First-principles data

* HfNbTe6Zr (Cm, #8), 2D form, 1 layer: PBE+D3(BJ) average nearest-neighbor distance 2.842 angstrom, thickness t measured between outermost atomic centres 3.714 angstrom, unit cell dimension a 3.793 angstrom, cell length b 19.73 angstrom
* MoNb2S10W2 (Cm, #8), 2D form, 1 layer: r²SCAN+D3(BJ) average nearest-neighbor distance 2.413 angstrom, thickness t measured between outermost atomic centres 3.120 angstrom, unit cell dimension a 3.253 angstrom, cell length b 28.18 angstrom
* GaSb, (100)-oriented film, about 11 Å thick, with P for the outermost Sb: rev-vdW-DF2 average nearest-neighbor distance 2.631 angstrom, thickness t measured between outermost atomic centres 7.554 angstrom, distance from a substituent to the closest unsubstituted atom of the slab 2.468 angstrom
* (001) rock-salt ClRb surface, 6.7 Å film: r2SCAN average nearest-neighbor distance 3.253 angstrom, height difference between the highest and lowest nuclei in the film 3.254 angstrom, shortest interatomic distance 3.253 angstrom
* (100) GeRu2Si surface (P2_1, #4), 14.4 Å film: PBE average nearest-neighbor distance 2.440 angstrom, height difference between the highest and lowest nuclei in the film 12.94 angstrom, shortest interatomic distance 2.393 angstrom
* Fe3CoPtNi (Amm2), (010) surface, 7.4 Å film: PBE average nearest-neighbor distance 2.492 angstrom, height difference between the highest and lowest nuclei in the film 5.639 angstrom, shortest interatomic distance 2.423 angstrom
* (001) O8VZr3 surface (Immm, #71), 10.2 Å film: PBE average nearest-neighbor distance 1.980 angstrom, height difference between the highest and lowest nuclei in the film 9.400 angstrom, shortest interatomic distance 1.704 angstrom
* (0001) K3P surface (P6_3/mmc, #194), 15.2 Å film: PBE average nearest-neighbor distance 3.349 angstrom, height difference between the highest and lowest nuclei in the film 13.63 angstrom, shortest interatomic distance 3.312 angstrom
* (11-20) FeMnTe2 surface (P-3m1, #164), 8.3 Å film: PBE average nearest-neighbor distance 2.630 angstrom, height difference between the highest and lowest nuclei in the film 6.659 angstrom, shortest interatomic distance 2.601 angstrom
* In2BrI (Amm2), (010) surface, 7.0 Å film: PBEsol average nearest-neighbor distance 2.971 angstrom, height difference between the highest and lowest nuclei in the film 4.617 angstrom, shortest interatomic distance 2.741 angstrom
* GeNi2Si, (001)-oriented film, about 12 Å thick (on the ordered crystal's own axes), with Hf for the outermost Ge: PBE average nearest-neighbor distance 2.329 angstrom, thickness t measured between outermost atomic centres 10.60 angstrom, distance from a substituent to the closest unsubstituted atom of the slab 2.452 angstrom
* CuAl3 (Pm-3m), (111) surface, 6.7 Å film: PBEsol average nearest-neighbor distance 2.685 angstrom, height difference between the highest and lowest nuclei in the film 4.529 angstrom, shortest interatomic distance 2.641 angstrom
* (100) GeNiPd surface (P4/nmm, #129), 7.3 Å film: PBE average nearest-neighbor distance 2.416 angstrom, height difference between the highest and lowest nuclei in the film 5.566 angstrom, shortest interatomic distance 2.361 angstrom
* (110) AlMn2Ta surface (Fm-3m, #225), 4.2 Å film: PBEsol average nearest-neighbor distance 2.443 angstrom, height difference between the highest and lowest nuclei in the film 2.476 angstrom, shortest interatomic distance 2.411 angstrom
* (11-20) CdPbSeTe surface (R3m, #160), 6.4 Å film: PBEsol average nearest-neighbor distance 2.734 angstrom, height difference between the highest and lowest nuclei in the film 5.195 angstrom, shortest interatomic distance 2.602 angstrom
* BaS (P63/mmc), (11-20) surface, 4.4 Å film: r2SCAN average nearest-neighbor distance 2.986 angstrom, height difference between the highest and lowest nuclei in the film 2.015 angstrom, shortest interatomic distance 2.986 angstrom